Calculations on a defect pair of aluminum replacing silicon and sulfur replacing oxygen in alpha-quartz silica [P3221] (q = +2, point group C1) with PBEsol at r2SCAN's lattice yield a mean distance from Al to 2 O neighbours (for the defect's Al) of 1.695 Å.